## KAu2SbSe4 (#121)
PET-OMat-S (machine-learned potential) results
energy of formation: -0.28 eV per atom

## BaCoIrO6 (#149)
PBEsol results
bulk modulus: 100 GPa